First-principles data

crystal & case & functional & remark & result \\
\hline
gaseous NiCl2(py) & name: dichloro(pyridine)nickel & binary-encounter-Bethe (BEB) theory on Hartree-Fock orbitals with an ωB97M-V threshold & not checked against measurements; Hartree-Fock's electronic state may differ from DFT's & total ionization cross section at an incident electron energy of 70 eV 19.8 Å²; total ionization cross section at an incident electron energy of 100 eV 19.5 Å²; total ionization cross section at an incident electron energy of 200 eV 15.9 Å²; total ionization cross section at an incident electron energy of 500 eV 9.65 Å²; total ionization cross section at an incident electron energy of 1000 eV 5.96 Å² \\
yttrium-doped wurtzite AlN (8.33% of cation sites) with dopants only in alternate basal planes & stress-free, Al44Y4N48 cell & DFT (r2SCAN) & the same calculation in HSE06 missed its lab check & theoretical energy gap (counting any defect levels) 4.2 eV \\
the Al-terminated θ-CuAl2(110) / 3.3 C atoms per nm² / Al2-terminated θ-CuAl2(110) junction & listed from the bottom up, close-packed rows parallel & LAK + Landauer transport & the same calculation in r2SCAN missed its lab check on sharp joins of pure metals; an idealized interface & AR 0.807 fΩ m²; mean electron reflectivity 41.5 %; Landauer G/A 0.5148 ×10¹⁵ S/m² \\
amorphous indium zinc oxide with an atomic In:Zn ratio of 1:3 & O atom (bonded to 1 In and 3 Zn at 1.93 to 2.09 Å), defect-free, quenched sample 1 & r²SCAN with semicore states & such values missed their lab check; a learned potential made the glass & NQCC C_Q for ¹⁷O -2.16 MHz \\